the gas-phase oxidative addition RhCl(PF3)2 + CH4 → RhH(CH3)Cl(PF3)2 | transition-state theory with Eckart tunneling on PBE0-D3(BJ)//ωB97X-D3(BJ) (remark: the same calculation in ωB97M-V missed its lab check on rates; part of the path wasn't followed, so the barrier may be higher; may be far slower at low pressure) | log10 of the rate constant in cm³ molecule⁻¹ s⁻¹ (100 °C, high-pressure limit): -21.0 | log10 of the rate constant in cm³ molecule⁻¹ s⁻¹ (200 °C, high-pressure limit): -19.3 | log10 of the rate constant in cm³ molecule⁻¹ s⁻¹ (300 °C, high-pressure limit): -18.1 | log10 of the rate constant in cm³ molecule⁻¹ s⁻¹ (400 °C, high-pressure limit): -17.3
the gas-phase insertion BCl3 + SiF2 → BCl2SiClF2 | transition-state theory with Eckart tunneling on PW6B95-D3(BJ)//ωB97X-D3(BJ) (remark: the same calculation in ωB97M-V missed its lab check on rates; may be far slower at low pressure) | log10 of the rate constant in cm³ molecule⁻¹ s⁻¹ (100 °C, high-pressure limit): -15.7 | log10 of the rate constant in cm³ molecule⁻¹ s⁻¹ (200 °C, high-pressure limit): -15.3 | log10 of the rate constant in cm³ molecule⁻¹ s⁻¹ (300 °C, high-pressure limit): -15.0 | log10 of the rate constant in cm³ molecule⁻¹ s⁻¹ (400 °C, high-pressure limit): -14.8
gas-phase CH3OH activation by Rh(acac)(CO) via oxidative addition to form RhH(CH3O)(acac)(CO), acac: acetylacetonate | transition-state theory with Eckart tunneling on PBE0-D3(BJ)//ωB97X-D3(BJ) (remark: the same calculation in ωB97M-V missed its lab check on rates; may be far slower at low pressure) | log10 of the rate constant in cm³ molecule⁻¹ s⁻¹ (100 °C, high-pressure limit): -16.3 | log10 of the rate constant in cm³ molecule⁻¹ s⁻¹ (200 °C, high-pressure limit): -16.0 | log10 of the rate constant in cm³ molecule⁻¹ s⁻¹ (300 °C, high-pressure limit): -15.8 | log10 of the rate constant in cm³ molecule⁻¹ s⁻¹ (400 °C, high-pressure limit): -15.6
gas-phase silylation reaction SiH2Cl2 + SiHCl3 → SiHCl2SiCl3 + H2 | transition-state theory with Eckart tunneling on PW6B95-D3(BJ)//ωB97X-D3(BJ) (remark: not checked against measurements) | log10 of the rate constant in cm³ molecule⁻¹ s⁻¹ (100 °C, high-pressure limit): -51.0 | log10 of the rate constant in cm³ molecule⁻¹ s⁻¹ (200 °C, high-pressure limit): -43.3 | log10 of the rate constant in cm³ molecule⁻¹ s⁻¹ (300 °C, high-pressure limit): -38.2 | log10 of the rate constant in cm³ molecule⁻¹ s⁻¹ (400 °C, high-pressure limit): -34.6
gas-phase silylation reaction SiH3N(CH3)2 + SiH2Cl2 → SiH3SiHCl2 + HN(CH3)2 | transition-state theory with Eckart tunneling on PW6B95-D3(BJ)//ωB97X-D3(BJ) (remark: not checked against measurements) | log10 of the rate constant in cm³ molecule⁻¹ s⁻¹ (100 °C, high-pressure limit): -33.8 | log10 of the rate constant in cm³ molecule⁻¹ s⁻¹ (200 °C, high-pressure limit): -29.8 | log10 of the rate constant in cm³ molecule⁻¹ s⁻¹ (300 °C, high-pressure limit): -27.2 | log10 of the rate constant in cm³ molecule⁻¹ s⁻¹ (400 °C, high-pressure limit): -25.4
gas-phase reaction Hf(CH3)2Cp2 + SiH3OH → Hf(OSiH3)(CH3)Cp2 + CH4, second reactant: a molecular model of a lone silanol, in its smallest model; surface modeled: silica | transition-state theory with Eckart tunneling on r2SCAN-D4//ωB97X-D3(BJ) (remark: not checked against measurements) | log10 of the rate constant in cm³ molecule⁻¹ s⁻¹ (100 °C, high-pressure limit): -17.5 | log10 of the rate constant in cm³ molecule⁻¹ s⁻¹ (200 °C, high-pressure limit): -17.2 | log10 of the rate constant in cm³ molecule⁻¹ s⁻¹ (300 °C, high-pressure limit): -17.0 | log10 of the rate constant in cm³ molecule⁻¹ s⁻¹ (400 °C, high-pressure limit): -16.9
gas-phase ligand exchange between BCl3 and Zn(C2H5)2 to form BCl2CH2CH3 and Zn(C2H5)Cl | transition-state theory with Eckart tunneling on CCSD(T)//ωB97X-D3(BJ) (remark: not checked against measurements; its basis overbinds saddles with such heavy atoms, so the barrier is probably too low) | log10 of the rate constant in cm³ molecule⁻¹ s⁻¹ (100 °C, high-pressure limit): -17.3 | log10 of the rate constant in cm³ molecule⁻¹ s⁻¹ (200 °C, high-pressure limit): -16.8 | log10 of the rate constant in cm³ molecule⁻¹ s⁻¹ (300 °C, high-pressure limit): -16.5 | log10 of the rate constant in cm³ molecule⁻¹ s⁻¹ (400 °C, high-pressure limit): -16.2
gas-phase ligand exchange between MoO2F2 and Zn(C2H5)2 to form MoO2(C2H5)F and Zn(C2H5)F | transition-state theory with Eckart tunneling on r2SCAN-D4//ωB97X-D3(BJ) (remark: not checked against measurements; a lower saddle may exist; overstated, as the saddle lies below the reactants) | log10 of the rate constant in cm³ molecule⁻¹ s⁻¹ (100 °C, high-pressure limit): -13.7 | log10 of the rate constant in cm³ molecule⁻¹ s⁻¹ (200 °C, high-pressure limit): -14.1 | log10 of the rate constant in cm³ molecule⁻¹ s⁻¹ (300 °C, high-pressure limit): -14.3 | log10 of the rate constant in cm³ molecule⁻¹ s⁻¹ (400 °C, high-pressure limit): -14.4
gas-phase silylation reaction In(CH3)3 + SiHCl3 → In(SiCl3)(CH3)2 + CH4 | transition-state theory with Eckart tunneling on CCSD(T)//ωB97X-D3(BJ) (remark: not checked against measurements; its basis overbinds saddles with such heavy atoms, so the barrier is probably too low) | log10 of the rate constant in cm³ molecule⁻¹ s⁻¹ (100 °C, high-pressure limit): -32.6 | log10 of the rate constant in cm³ molecule⁻¹ s⁻¹ (200 °C, high-pressure limit): -29.0 | log10 of the rate constant in cm³ molecule⁻¹ s⁻¹ (300 °C, high-pressure limit): -26.6 | log10 of the rate constant in cm³ molecule⁻¹ s⁻¹ (400 °C, high-pressure limit): -24.8
reaction of CrO2Cl2 with HCOOH to form CrO2(HCOO)Cl and HCl in the gas phase | transition-state theory with Eckart tunneling on PBE0-D3(BJ)//ωB97X-D3(BJ) (remark: the same calculation in ωB97M-V missed its lab check on rates) | log10 of the rate constant in cm³ molecule⁻¹ s⁻¹ (100 °C, high-pressure limit): -23.1 | log10 of the rate constant in cm³ molecule⁻¹ s⁻¹ (200 °C, high-pressure limit): -21.4 | log10 of the rate constant in cm³ molecule⁻¹ s⁻¹ (300 °C, high-pressure limit): -20.2 | log10 of the rate constant in cm³ molecule⁻¹ s⁻¹ (400 °C, high-pressure limit): -19.3
gas-phase ligand exchange between IrF6 and TiCl4 to form IrClF5 and TiCl3F | transition-state theory with Eckart tunneling on ωB97M-V//ωB97X-D3(BJ) (remark: not checked against measurements; strong spin-orbit coupling is left out) | log10 of the rate constant in cm³ molecule⁻¹ s⁻¹ (100 °C, high-pressure limit): -23.0 | log10 of the rate constant in cm³ molecule⁻¹ s⁻¹ (200 °C, high-pressure limit): -20.9 | log10 of the rate constant in cm³ molecule⁻¹ s⁻¹ (300 °C, high-pressure limit): -19.6 | log10 of the rate constant in cm³ molecule⁻¹ s⁻¹ (400 °C, high-pressure limit): -18.6
the gas-phase addition MoO2F2 + SiH4 → MoH(O)(SiH3O)F2 | transition-state theory with Eckart tunneling on ωB97M-V//ωB97X-D3(BJ) (remark: not checked against measurements; may be far slower at low pressure) | log10 of the rate constant in cm³ molecule⁻¹ s⁻¹ (100 °C, high-pressure limit): -24.1 | log10 of the rate constant in cm³ molecule⁻¹ s⁻¹ (200 °C, high-pressure limit): -21.8 | log10 of the rate constant in cm³ molecule⁻¹ s⁻¹ (300 °C, high-pressure limit): -20.3 | log10 of the rate constant in cm³ molecule⁻¹ s⁻¹ (400 °C, high-pressure limit): -19.2
gas-phase protolysis WOCl4 + (CH3)3CNH2 → WO((CH3)3CNH)Cl3 + HCl | transition-state theory with Eckart tunneling on PBE0-D3(BJ)//ωB97X-D3(BJ) (remark: the same calculation in ωB97M-V missed its lab check on rates) | log10 of the rate constant in cm³ molecule⁻¹ s⁻¹ (100 °C, high-pressure limit): -18.3 | log10 of the rate constant in cm³ molecule⁻¹ s⁻¹ (200 °C, high-pressure limit): -17.7 | log10 of the rate constant in cm³ molecule⁻¹ s⁻¹ (300 °C, high-pressure limit): -17.3 | log10 of the rate constant in cm³ molecule⁻¹ s⁻¹ (400 °C, high-pressure limit): -16.9
gas-phase insertion pathway from Ti(CH3)Cl3 + SiH2 to Ti(SiH2CH3)Cl3 | transition-state theory with Eckart tunneling on CCSD(T)//ωB97X-D3(BJ) (remark: the same calculation in ωB97M-V missed its lab check on rates; overstated, as the saddle lies below the reactants; may be far slower at low pressure; its basis overbinds saddles with such heavy atoms, so the barrier is probably too low) | log10 of the rate constant in cm³ molecule⁻¹ s⁻¹ (100 °C, high-pressure limit): -13.5 | log10 of the rate constant in cm³ molecule⁻¹ s⁻¹ (200 °C, high-pressure limit): -13.4 | log10 of the rate constant in cm³ molecule⁻¹ s⁻¹ (300 °C, high-pressure limit): -13.4 | log10 of the rate constant in cm³ molecule⁻¹ s⁻¹ (400 °C, high-pressure limit): -13.3
gas-phase ligand exchange between BBr3 and Al(CH3)3 to form BBr2CH3 and Al(CH3)2Br | transition-state theory with Eckart tunneling on PBE0-D3(BJ)//ωB97X-D3(BJ) (remark: not checked against measurements; overstated, as the saddle lies below the reactants) | log10 of the rate constant in cm³ molecule⁻¹ s⁻¹ (100 °C, high-pressure limit): -15.0 | log10 of the rate constant in cm³ molecule⁻¹ s⁻¹ (200 °C, high-pressure limit): -14.9 | log10 of the rate constant in cm³ molecule⁻¹ s⁻¹ (300 °C, high-pressure limit): -14.8 | log10 of the rate constant in cm³ molecule⁻¹ s⁻¹ (400 °C, high-pressure limit): -14.7
the gas-phase protolysis Ir(MeCp)(cod) + CH3OH → Ir(CH3O)(cod) + MeCpH, MeCpH: 1-methylcyclopentadiene, cod: 1,5-cyclooctadiene | transition-state theory with Eckart tunneling on ωB97M-V//ωB97X-D3(BJ) (remark: this method missed its lab check on rates; part of the path wasn't followed, so the barrier may be higher) | log10 of the rate constant in cm³ molecule⁻¹ s⁻¹ (100 °C, high-pressure limit): -35.2 | log10 of the rate constant in cm³ molecule⁻¹ s⁻¹ (200 °C, high-pressure limit): -29.4 | log10 of the rate constant in cm³ molecule⁻¹ s⁻¹ (300 °C, high-pressure limit): -26.0 | log10 of the rate constant in cm³ molecule⁻¹ s⁻¹ (400 °C, high-pressure limit): -24.1
the gas-phase reaction CoCp(CO) + cyclo[NHSiH2NHSiH2] → CoH(cyclo[NSiH2NHSiH2])Cp(CO), second reactant: a molecular model of a silazane ring of two Si; surface modeled: silicon nitride | transition-state theory with Eckart tunneling on r2SCAN-D4//ωB97X-D3(BJ) (remark: not checked against measurements; a structure keeps a stray imaginary mode; needs a change of spin, so may be far slower) | log10 of the rate constant in cm³ molecule⁻¹ s⁻¹ (100 °C, singlet path, high-pressure limit): -19.4 | log10 of the rate constant in cm³ molecule⁻¹ s⁻¹ (200 °C, singlet path, high-pressure limit): -18.7 | log10 of the rate constant in cm³ molecule⁻¹ s⁻¹ (300 °C, singlet path, high-pressure limit): -18.2 | log10 of the rate constant in cm³ molecule⁻¹ s⁻¹ (400 °C, singlet path, high-pressure limit): -17.8
the gas-phase oxidative addition Pt(CH3)2(cod) + CH4 → PtH(CH3)3(cod), cod: 1,5-cyclooctadiene | transition-state theory with Eckart tunneling on ωB97M-V//ωB97X-D3(BJ) (remark: this method missed its lab check on rates; may be far slower at low pressure) | log10 of the rate constant in cm³ molecule⁻¹ s⁻¹ (100 °C, high-pressure limit): -42.5 | log10 of the rate constant in cm³ molecule⁻¹ s⁻¹ (200 °C, high-pressure limit): -36.4 | log10 of the rate constant in cm³ molecule⁻¹ s⁻¹ (300 °C, high-pressure limit): -32.4 | log10 of the rate constant in cm³ molecule⁻¹ s⁻¹ (400 °C, high-pressure limit): -29.5
the gas-phase abstraction NbF5 + SiH3 → NbF4 + SiH3F | transition-state theory with Eckart tunneling on r2SCAN-D4//ωB97X-D3(BJ) (remark: not checked against measurements; overstated, as the saddle lies below the reactants) | log10 of the rate constant in cm³ molecule⁻¹ s⁻¹ (100 °C, high-pressure limit): -13.3 | log10 of the rate constant in cm³ molecule⁻¹ s⁻¹ (200 °C, high-pressure limit): -13.3 | log10 of the rate constant in cm³ molecule⁻¹ s⁻¹ (300 °C, high-pressure limit): -13.2 | log10 of the rate constant in cm³ molecule⁻¹ s⁻¹ (400 °C, high-pressure limit): -13.2
abstraction In(CH3)3(g) + OH(g) → In(CH2)(CH3)2(g) + H2O(g) | transition-state theory with Eckart tunneling on ωB97M-V//ωB97X-D3(BJ) (remark: in ωB97M-V at 300 °C it's limited by collisions, so only an upper bound; overstated, as the saddle lies below the reactants) | log10 of the rate constant in cm³ molecule⁻¹ s⁻¹ (100 °C, high-pressure limit): -9.3 | log10 of the rate constant in cm³ molecule⁻¹ s⁻¹ (200 °C, high-pressure limit): -9.2 | log10 of the rate constant in cm³ molecule⁻¹ s⁻¹ (300 °C, high-pressure limit): -9.3 | log10 of the rate constant in cm³ molecule⁻¹ s⁻¹ (400 °C, high-pressure limit): -9.5
protonolysis channel of the gas-phase MoCl5 + (CH3)2NNH2 reaction leading to Mo(CH3N(CH3)NH)Cl4 + HCl | transition-state theory with Eckart tunneling on PBE0-D3(BJ)//ωB97X-D3(BJ) (remark: the same calculation in ωB97M-V missed its lab check on rates; overstated, as the saddle lies below the reactants) | log10 of the rate constant in cm³ molecule⁻¹ s⁻¹ (100 °C, high-pressure limit): -9.8 | log10 of the rate constant in cm³ molecule⁻¹ s⁻¹ (200 °C, high-pressure limit): -10.9 | log10 of the rate constant in cm³ molecule⁻¹ s⁻¹ (300 °C, high-pressure limit): -11.7 | log10 of the rate constant in cm³ molecule⁻¹ s⁻¹ (400 °C, high-pressure limit): -12.3
gas-phase protolysis Cu(acac)2 + HCOOH → Cu(HCOO)(acac) + Hacac, Hacac: acetylacetone (enol), acac: acetylacetonate | transition-state theory with Eckart tunneling on PW6B95-D3(BJ)//ωB97X-D3(BJ) (remark: the same calculation in ωB97M-V missed its lab check on rates; overstated, as the saddle lies below the reactants) | log10 of the rate constant in cm³ molecule⁻¹ s⁻¹ (100 °C, high-pressure limit): -15.2 | log10 of the rate constant in cm³ molecule⁻¹ s⁻¹ (200 °C, high-pressure limit): -15.1 | log10 of the rate constant in cm³ molecule⁻¹ s⁻¹ (300 °C, high-pressure limit): -15.0 | log10 of the rate constant in cm³ molecule⁻¹ s⁻¹ (400 °C, high-pressure limit): -14.9
addition reaction OsO4 + SiH4 → OsO2(SiH3O)(OH) in the gas phase | transition-state theory with Eckart tunneling on CCSD(T)//ωB97X-D3(BJ) (remark: not checked against measurements; may be far slower at low pressure; its basis overbinds saddles with such heavy atoms, so the barrier is probably too low) | log10 of the rate constant in cm³ molecule⁻¹ s⁻¹ (100 °C, high-pressure limit): -22.8 | log10 of the rate constant in cm³ molecule⁻¹ s⁻¹ (200 °C, high-pressure limit): -20.6 | log10 of the rate constant in cm³ molecule⁻¹ s⁻¹ (300 °C, high-pressure limit): -19.1 | log10 of the rate constant in cm³ molecule⁻¹ s⁻¹ (400 °C, high-pressure limit): -18.0
the gas-phase abstraction Ir(EtCp)(cod) + OH → Ir(cyclo[CH2CH2CHCHCH2CHCHCH])(EtCp) + H2O, cod: 1,5-cyclooctadiene | transition-state theory with Eckart tunneling on r2SCAN-D4//ωB97X-D3(BJ) (remark: not checked against measurements; overstated, as the saddle lies below the reactants) | log10 of the rate constant in cm³ molecule⁻¹ s⁻¹ (100 °C, high-pressure limit): -9.3 | log10 of the rate constant in cm³ molecule⁻¹ s⁻¹ (200 °C, high-pressure limit): -9.4 | log10 of the rate constant in cm³ molecule⁻¹ s⁻¹ (300 °C, high-pressure limit): -9.7 | log10 of the rate constant in cm³ molecule⁻¹ s⁻¹ (400 °C, high-pressure limit): -10.1
gas-phase addition Nb((CH3)3CN)(N(CH3)2)3 + SiH4 → NbH(SiH3NC(CH3)3)(N(CH3)2)3 | transition-state theory with Eckart tunneling on ωB97M-V//ωB97X-D3(BJ) (remark: not checked against measurements; may be far slower at low pressure) | log10 of the rate constant in cm³ molecule⁻¹ s⁻¹ (100 °C, high-pressure limit): -23.3 | log10 of the rate constant in cm³ molecule⁻¹ s⁻¹ (200 °C, high-pressure limit): -21.4 | log10 of the rate constant in cm³ molecule⁻¹ s⁻¹ (300 °C, high-pressure limit): -20.1 | log10 of the rate constant in cm³ molecule⁻¹ s⁻¹ (400 °C, high-pressure limit): -19.1
the gas-phase silylation AlH(CH3)2 + Si2H6 → Al(SiH3)(CH3)2 + SiH4 | transition-state theory with Eckart tunneling on r2SCAN-D4//ωB97X-D3(BJ) (remark: not checked against measurements) | log10 of the rate constant in cm³ molecule⁻¹ s⁻¹ (100 °C, high-pressure limit): -21.6 | log10 of the rate constant in cm³ molecule⁻¹ s⁻¹ (200 °C, high-pressure limit): -20.0 | log10 of the rate constant in cm³ molecule⁻¹ s⁻¹ (300 °C, high-pressure limit): -19.0 | log10 of the rate constant in cm³ molecule⁻¹ s⁻¹ (400 °C, high-pressure limit): -18.3
abstraction PtCl2(CO)2(g) + SiCl3(g) → PtCl(CO)2(g) + SiCl4(g) | transition-state theory with Eckart tunneling on PW6B95-D3(BJ)//ωB97X-D3(BJ) (remark: not checked against measurements; overstated, as the saddle lies below the reactants; strong spin-orbit coupling is left out) | log10 of the rate constant in cm³ molecule⁻¹ s⁻¹ (100 °C, high-pressure limit): -9.7 | log10 of the rate constant in cm³ molecule⁻¹ s⁻¹ (200 °C, high-pressure limit): -10.4 | log10 of the rate constant in cm³ molecule⁻¹ s⁻¹ (300 °C, high-pressure limit): -11.2 | log10 of the rate constant in cm³ molecule⁻¹ s⁻¹ (400 °C, high-pressure limit): -11.7
the gas-phase abstraction VOCl3 + H → VOCl2 + HCl | transition-state theory with Eckart tunneling on ωB97M-V//ωB97X-D3(BJ) (remark: not checked against measurements; a lower saddle may exist) | log10 of the rate constant in cm³ molecule⁻¹ s⁻¹ (100 °C, high-pressure limit): -12.7 | log10 of the rate constant in cm³ molecule⁻¹ s⁻¹ (200 °C, high-pressure limit): -12.1 | log10 of the rate constant in cm³ molecule⁻¹ s⁻¹ (300 °C, high-pressure limit): -11.7 | log10 of the rate constant in cm³ molecule⁻¹ s⁻¹ (400 °C, high-pressure limit): -11.3
reaction of MoBr4 with HI to form MoBr3I and HBr in the gas phase | transition-state theory with Eckart tunneling on ωB97M-V//ωB97X-D3(BJ) (remark: this method missed its lab check on rates) | log10 of the rate constant in cm³ molecule⁻¹ s⁻¹ (100 °C, high-pressure limit): -21.4 | log10 of the rate constant in cm³ molecule⁻¹ s⁻¹ (200 °C, high-pressure limit): -19.6 | log10 of the rate constant in cm³ molecule⁻¹ s⁻¹ (300 °C, high-pressure limit): -18.4 | log10 of the rate constant in cm³ molecule⁻¹ s⁻¹ (400 °C, high-pressure limit): -17.5
the gas-phase silylation TaF5 + SiHCl3 → Ta(SiCl3)F4 + HF | transition-state theory with Eckart tunneling on PW6B95-D3(BJ)//ωB97X-D3(BJ) (remark: not checked against measurements) | log10 of the rate constant in cm³ molecule⁻¹ s⁻¹ (100 °C, high-pressure limit): -38.4 | log10 of the rate constant in cm³ molecule⁻¹ s⁻¹ (200 °C, high-pressure limit): -33.4 | log10 of the rate constant in cm³ molecule⁻¹ s⁻¹ (300 °C, high-pressure limit): -30.2 | log10 of the rate constant in cm³ molecule⁻¹ s⁻¹ (400 °C, high-pressure limit): -27.8
gas-phase reaction Hf(N(CH3)2)4 + cyclo[CH2SiH2CH2SiH2] → Hf(CH2SiH2CH2SiH2N(CH3)2)(N(CH3)2)3, second reactant: a molecular model of a carbosilane ring of two Si; surface modeled: a low-k organosilicate | transition-state theory with Eckart tunneling on ωB97M-V//ωB97X-D3(BJ) (remark: not checked against measurements; another of the model's groups binds in the highest saddle, which may lie too low) | log10 of the rate constant in cm³ molecule⁻¹ s⁻¹ (100 °C, high-pressure limit): -21.0 | log10 of the rate constant in cm³ molecule⁻¹ s⁻¹ (200 °C, high-pressure limit): -20.2 | log10 of the rate constant in cm³ molecule⁻¹ s⁻¹ (300 °C, high-pressure limit): -19.5 | log10 of the rate constant in cm³ molecule⁻¹ s⁻¹ (400 °C, high-pressure limit): -19.1
the gas-phase oxidative addition Ru(C2H5)Cp(CO) + SiH2Cl2 → Ru(SiH2Cl)(C2H5)CpCl(CO) | transition-state theory with Eckart tunneling on ωB97M-V//ωB97X-D3(BJ) (remark: this method missed its lab check on rates; part of the path wasn't followed, so the barrier may be higher; may be far slower at low pressure) | log10 of the rate constant in cm³ molecule⁻¹ s⁻¹ (100 °C, high-pressure limit): -18.3 | log10 of the rate constant in cm³ molecule⁻¹ s⁻¹ (200 °C, high-pressure limit): -17.7 | log10 of the rate constant in cm³ molecule⁻¹ s⁻¹ (300 °C, high-pressure limit): -17.3 | log10 of the rate constant in cm³ molecule⁻¹ s⁻¹ (400 °C, high-pressure limit): -17.0